[r²SCAN with spin–orbit coupling] ZnInON (space group Pmc21), holes (remark: The undoped crystal's own electrons and holes change the coefficient by 10 μV/K or more up to 10¹⁸ per cm³ at 300 K, up to 10¹⁹ at 600 K and up to 10²⁰ at 900 K, and the second set's often at heavier doping and lower temperature too. Those values, of which some even have their sign reversed, hang on the gap, and on giving electrons and holes the same relaxation time. r2SCAN usually makes a gap too narrow. HSE06 gives these bands a gap of 1.10 eV): Seebeck coefficient S at T = 900 K and doping concentration 1e+18 cm⁻³ = -84 μV K⁻¹, Seebeck coefficient S at T = 900 K and doping concentration 1e+19 cm⁻³ = -37 μV K⁻¹, Seebeck coefficient S at T = 900 K and doping concentration 1e+20 cm⁻³ = 276 μV K⁻¹, Seebeck coefficient S at T = 900 K and doping concentration 1e+21 cm⁻³ = 181 μV K⁻¹
[HSE06 with spin–orbit coupling] cobalt diphosphide (CoP2) (space group P21/c), electron carriers: Seebeck coefficient S at T = 900 K and doping concentration 1e+18 cm⁻³ = 12 μV K⁻¹, Seebeck coefficient S at T = 900 K and doping concentration 1e+19 cm⁻³ = -472 μV K⁻¹, Seebeck coefficient S at T = 900 K and doping concentration 1e+20 cm⁻³ = -386 μV K⁻¹, Seebeck coefficient S at T = 900 K and doping concentration 1e+21 cm⁻³ = -190 μV K⁻¹
[HSE06 with spin–orbit coupling] BaY2ZnO5 (space group Pnma), p-type carriers: Seebeck coefficient S at T = 900 K and doping concentration 1e+18 cm⁻³ = 716 μV K⁻¹, Seebeck coefficient S at T = 900 K and doping concentration 1e+19 cm⁻³ = 517 μV K⁻¹, Seebeck coefficient S at T = 900 K and doping concentration 1e+20 cm⁻³ = 320 μV K⁻¹, Seebeck coefficient S at T = 900 K and doping concentration 1e+21 cm⁻³ = 129 μV K⁻¹
[r²SCAN with spin–orbit coupling] Sr4CaS5 (space group I4/mmm), electron carriers: Seebeck coefficient S at T = 900 K and doping concentration 1e+18 cm⁻³ = -634 μV K⁻¹, Seebeck coefficient S at T = 900 K and doping concentration 1e+19 cm⁻³ = -436 μV K⁻¹, Seebeck coefficient S at T = 900 K and doping concentration 1e+20 cm⁻³ = -242 μV K⁻¹, Seebeck coefficient S at T = 900 K and doping concentration 1e+21 cm⁻³ = -85 μV K⁻¹
[HSE06 with spin–orbit coupling] Ba2CaTeO6 (space group Fm-3m), electron carriers: Seebeck coefficient S at T = 900 K and doping concentration 1e+18 cm⁻³ = -536 μV K⁻¹, Seebeck coefficient S at T = 900 K and doping concentration 1e+19 cm⁻³ = -340 μV K⁻¹, Seebeck coefficient S at T = 900 K and doping concentration 1e+20 cm⁻³ = -159 μV K⁻¹
[r²SCAN with spin–orbit coupling] GeSb4S7 (space group P21/m), electron carriers: Seebeck coefficient S at T = 900 K and doping concentration 1e+18 cm⁻³ = -588 μV K⁻¹, Seebeck coefficient S at T = 900 K and doping concentration 1e+19 cm⁻³ = -394 μV K⁻¹, Seebeck coefficient S at T = 900 K and doping concentration 1e+20 cm⁻³ = -204 μV K⁻¹, Seebeck coefficient S at T = 900 K and doping concentration 1e+21 cm⁻³ = -69 μV K⁻¹
[HSE06 with spin–orbit coupling] MgHg3S4 (space group P-43m), p-type carriers: Seebeck coefficient S at T = 900 K and doping concentration 1e+18 cm⁻³ = 751 μV K⁻¹, Seebeck coefficient S at T = 900 K and doping concentration 1e+19 cm⁻³ = 554 μV K⁻¹, Seebeck coefficient S at T = 900 K and doping concentration 1e+20 cm⁻³ = 356 μV K⁻¹, Seebeck coefficient S at T = 900 K and doping concentration 1e+21 cm⁻³ = 169 μV K⁻¹
[HSE06 with spin–orbit coupling] Hg3BeTe4 (space group I-42m), p-type carriers: Seebeck coefficient S at T = 900 K and doping concentration 1e+18 cm⁻³ = 323 μV K⁻¹, Seebeck coefficient S at T = 900 K and doping concentration 1e+19 cm⁻³ = 390 μV K⁻¹, Seebeck coefficient S at T = 900 K and doping concentration 1e+20 cm⁻³ = 208 μV K⁻¹, Seebeck coefficient S at T = 900 K and doping concentration 1e+21 cm⁻³ = 75 μV K⁻¹
[HSE06 with spin–orbit coupling] Mg2ScNbN4 (space group P2/m), electron carriers: Seebeck coefficient S at T = 900 K and doping concentration 1e+18 cm⁻³ = -540 μV K⁻¹, Seebeck coefficient S at T = 900 K and doping concentration 1e+19 cm⁻³ = -351 μV K⁻¹, Seebeck coefficient S at T = 900 K and doping concentration 1e+20 cm⁻³ = -174 μV K⁻¹
[r²SCAN with spin–orbit coupling] elpasolite Cs2NaHoCl6, electron carriers: Seebeck coefficient S at T = 900 K and doping concentration 1e+18 cm⁻³ = -772 μV K⁻¹, Seebeck coefficient S at T = 900 K and doping concentration 1e+19 cm⁻³ = -573 μV K⁻¹, Seebeck coefficient S at T = 900 K and doping concentration 1e+20 cm⁻³ = -376 μV K⁻¹, Seebeck coefficient S at T = 900 K and doping concentration 1e+21 cm⁻³ = -186 μV K⁻¹
[HSE06 with spin–orbit coupling] SrAl2GeO6 (space group C2/c), electron carriers: Seebeck coefficient S at T = 900 K and doping concentration 1e+18 cm⁻³ = -530 μV K⁻¹, Seebeck coefficient S at T = 900 K and doping concentration 1e+19 cm⁻³ = -334 μV K⁻¹, Seebeck coefficient S at T = 900 K and doping concentration 1e+20 cm⁻³ = -152 μV K⁻¹
[HSE06 with spin–orbit coupling] HgCdTe2 (space group Cm), electron carriers: Seebeck coefficient S at T = 900 K and doping concentration 1e+18 cm⁻³ = -227 μV K⁻¹, Seebeck coefficient S at T = 900 K and doping concentration 1e+19 cm⁻³ = -122 μV K⁻¹
[r²SCAN with spin–orbit coupling] lautite (CuAsS) (space group Pnma), holes (remark: The undoped crystal's own electrons and holes change the coefficient by 10 μV/K or more up to 10¹⁹ per cm³ at 300 K, up to 10²⁰ at 600 K and up to 10²⁰ at 900 K, and the second set's often at heavier doping and lower temperature too. Those values, of which some even have their sign reversed, hang on the overlap, and on giving electrons and holes the same relaxation time. r2SCAN can close a real gap. HSE06 gives these bands a gap of 0.57 eV): Seebeck coefficient S at T = 900 K and doping concentration 1e+18 cm⁻³ = -60 μV K⁻¹, Seebeck coefficient S at T = 900 K and doping concentration 1e+19 cm⁻³ = -50 μV K⁻¹, Seebeck coefficient S at T = 900 K and doping concentration 1e+20 cm⁻³ = 45 μV K⁻¹, Seebeck coefficient S at T = 900 K and doping concentration 1e+21 cm⁻³ = 108 μV K⁻¹
[r²SCAN with spin–orbit coupling] K4PbF6 (space group R-3c), p-type carriers (remark: The holes are so heavy that they may hop rather than move in bands, which the calculation assumes): Seebeck coefficient S at T = 900 K and doping concentration 1e+18 cm⁻³ = 807 μV K⁻¹, Seebeck coefficient S at T = 900 K and doping concentration 1e+19 cm⁻³ = 608 μV K⁻¹, Seebeck coefficient S at T = 900 K and doping concentration 1e+20 cm⁻³ = 409 μV K⁻¹, Seebeck coefficient S at T = 900 K and doping concentration 1e+21 cm⁻³ = 206 μV K⁻¹
[r²SCAN with spin–orbit coupling] TmAuGe (space group P63mc), electron carriers (remark: The undoped crystal's own electrons and holes change the coefficient by 10 μV/K or more up to 10²¹ per cm³ at 300 K, up to 10²¹ at 600 K and up to 10²¹ at 900 K, and the second set's often at heavier doping and lower temperature too. Those values hang on the overlap, and on giving electrons and holes the same relaxation time. r2SCAN can close a real gap): Seebeck coefficient S at T = 900 K and doping concentration 1e+18 cm⁻³ = -30 μV K⁻¹, Seebeck coefficient S at T = 900 K and doping concentration 1e+19 cm⁻³ = -32 μV K⁻¹, Seebeck coefficient S at T = 900 K and doping concentration 1e+20 cm⁻³ = -44 μV K⁻¹, Seebeck coefficient S at T = 900 K and doping concentration 1e+21 cm⁻³ = -96 μV K⁻¹
[HSE06 with spin–orbit coupling] In2AsP (space group P-4m2), holes: Seebeck coefficient S at T = 900 K and doping concentration 1e+18 cm⁻³ = 591 μV K⁻¹, Seebeck coefficient S at T = 900 K and doping concentration 1e+19 cm⁻³ = 445 μV K⁻¹, Seebeck coefficient S at T = 900 K and doping concentration 1e+20 cm⁻³ = 258 μV K⁻¹, Seebeck coefficient S at T = 900 K and doping concentration 1e+21 cm⁻³ = 112 μV K⁻¹
[HSE06 with spin–orbit coupling] BaLa2ZnO5 (space group I4/mcm), p-type carriers: Seebeck coefficient S at T = 900 K and doping concentration 1e+18 cm⁻³ = 740 μV K⁻¹, Seebeck coefficient S at T = 900 K and doping concentration 1e+19 cm⁻³ = 542 μV K⁻¹, Seebeck coefficient S at T = 900 K and doping concentration 1e+20 cm⁻³ = 348 μV K⁻¹, Seebeck coefficient S at T = 900 K and doping concentration 1e+21 cm⁻³ = 171 μV K⁻¹
[r²SCAN with spin–orbit coupling] Ba3CaBi2O9 (space group P-3m1), electron carriers (remark: The undoped crystal's own electrons and holes change the coefficient by 10 μV/K or more up to 10¹⁸ per cm³ at 600 K and up to 10¹⁹ at 900 K, and the second set's often at heavier doping and lower temperature too. Those values hang on the gap, and on giving electrons and holes the same relaxation time. r2SCAN usually makes a gap too narrow. HSE06 gives these bands a gap of 1.38 eV): Seebeck coefficient S at T = 900 K and doping concentration 1e+18 cm⁻³ = -233 μV K⁻¹, Seebeck coefficient S at T = 900 K and doping concentration 1e+19 cm⁻³ = -231 μV K⁻¹, Seebeck coefficient S at T = 900 K and doping concentration 1e+20 cm⁻³ = -107 μV K⁻¹
[HSE06 with spin–orbit coupling] In2TeSe4 (space group I4/m), p-type carriers: Seebeck coefficient S at T = 900 K and doping concentration 1e+18 cm⁻³ = 809 μV K⁻¹, Seebeck coefficient S at T = 900 K and doping concentration 1e+19 cm⁻³ = 611 μV K⁻¹, Seebeck coefficient S at T = 900 K and doping concentration 1e+20 cm⁻³ = 413 μV K⁻¹, Seebeck coefficient S at T = 900 K and doping concentration 1e+21 cm⁻³ = 214 μV K⁻¹
[HSE06 with spin–orbit coupling] BaZnS2 (space group Pnma), p-type carriers: Seebeck coefficient S at T = 900 K and doping concentration 1e+18 cm⁻³ = 670 μV K⁻¹, Seebeck coefficient S at T = 900 K and doping concentration 1e+19 cm⁻³ = 472 μV K⁻¹, Seebeck coefficient S at T = 900 K and doping concentration 1e+20 cm⁻³ = 278 μV K⁻¹, Seebeck coefficient S at T = 900 K and doping concentration 1e+21 cm⁻³ = 110 μV K⁻¹
[HSE06 with spin–orbit coupling] breyite (calcium metasilicate), electron carriers: Seebeck coefficient S at T = 900 K and doping concentration 1e+18 cm⁻³ = -544 μV K⁻¹, Seebeck coefficient S at T = 900 K and doping concentration 1e+19 cm⁻³ = -348 μV K⁻¹, Seebeck coefficient S at T = 900 K and doping concentration 1e+20 cm⁻³ = -164 μV K⁻¹
[r²SCAN with spin–orbit coupling] α-AgSbS2 (space group C2/c), electrons: Seebeck coefficient S at T = 900 K and doping concentration 1e+18 cm⁻³ = -658 μV K⁻¹, Seebeck coefficient S at T = 900 K and doping concentration 1e+19 cm⁻³ = -460 μV K⁻¹, Seebeck coefficient S at T = 900 K and doping concentration 1e+20 cm⁻³ = -265 μV K⁻¹, Seebeck coefficient S at T = 900 K and doping concentration 1e+21 cm⁻³ = -92 μV K⁻¹
[HSE06 with spin–orbit coupling] thallium fluoride (TlF) (space group Pbcm), electron carriers: Seebeck coefficient S at T = 900 K and doping concentration 1e+18 cm⁻³ = -640 μV K⁻¹, Seebeck coefficient S at T = 900 K and doping concentration 1e+19 cm⁻³ = -442 μV K⁻¹, Seebeck coefficient S at T = 900 K and doping concentration 1e+20 cm⁻³ = -249 μV K⁻¹, Seebeck coefficient S at T = 900 K and doping concentration 1e+21 cm⁻³ = -89 μV K⁻¹
[r²SCAN with spin–orbit coupling] niobium tetratelluride (NbTe4) (space group P4/mcc), p-type carriers (remark: The undoped crystal's own electrons and holes change the coefficient by 10 μV/K or more up to 10²¹ per cm³ at 300 K, up to 10²¹ at 600 K and up to 10²¹ at 900 K, and the second set's often at heavier doping and lower temperature too. Those values, of which some even have their sign reversed, hang on the overlap, and on giving electrons and holes the same relaxation time. r2SCAN can close a real gap. HSE06 gives these bands no gap): Seebeck coefficient S at T = 900 K and doping concentration 1e+18 cm⁻³ = -20 μV K⁻¹, Seebeck coefficient S at T = 900 K and doping concentration 1e+19 cm⁻³ = -20 μV K⁻¹, Seebeck coefficient S at T = 900 K and doping concentration 1e+20 cm⁻³ = -21 μV K⁻¹, Seebeck coefficient S at T = 900 K and doping concentration 1e+21 cm⁻³ = -25 μV K⁻¹